DFT results

When a surface Hf atom (bonded to 6 O, and to N of the adsorbate; 1.4 Å below the adsorbate-free surface's top heavy atom; one of 2 alike) beside intact adsorbed N2H4 on clean (1̄11) face of HfO₂ in the monoclinic phase (areal coverage of 0.76 per square nanometer) is calculated with PBEsol ΔSCF on r²SCAN+rVV10 geometries (remark: its lab check passed, but had no case like this; its calibration, in a metal, may not carry over; less sure for a transition metal in a compound), the core-level Hf 4f7/2 binding energy (from the vacuum level of the adsorbate-free surface, calibrated to one measured line) is 21.31 eV.

When a Hf atom (in C5H5Hf; bonded to 5 C, and to 3 O of the surface) of the adsorbed product of the step O-H* + (O)2Hf(C5H5)(NMe2)* → (O)3Hf(C5H5)* + HNMe2 (earlier: HfCp(NMe2)3 binds at O-H and loses NMe2 as HNMe2, then the grafted group loses NMe2 as HNMe2 to another O-H) on OH-terminated amorphous SiO₂ (4.1 OH nm⁻²) (areal coverage of 0.69 per square nanometer) is calculated with r²SCAN ΔSCF on r²SCAN+rVV10 geometries (remark: its lab check passed, but had no case like this; one small patch, and a learned potential made the glass; the surface is metastable, as it has a lower form; its calibration, in a metal, may not carry over; the product may have lower forms; less sure for a transition metal in a compound), the core-level Hf 4f7/2 binding energy (from the vacuum level of the adsorbate-free surface, calibrated to one measured line) is 22.74 eV.